MoO2(acac)2 adsorbed on Mo(110) precovered with 1.7 acac per nm², 1.75 nm² cell, acac: acetylacetonate by rev-vdW-DF2 (remark: this method missed its lab check on clean surfaces; an adsorbed state may be short-lived; the search may have missed a lower arrangement of the layer) -> change in adsorption energy relative to the clean surface (positive = weaker binding) 0.56 eV